First-principles data

With GGA-PBEsol, we obtain for Ag2Zn3Al3 (R32) a mean atomic volume of 15.6 Å³ per atom.

With r²SCAN, we obtain for MgPbSnTe3 (No. 156) a mean atomic volume of 31.3 Å³ per atom.